Simulation summary

DFT-r2SCAN predicts that tetragonal Si3Ge (P-4m2) has an elastic Debye temperature of 551.8 K.

DFT (LDA) gives tetragonal FeCoPtNi (P4mm) an elastic Debye temperature of 440.2 K.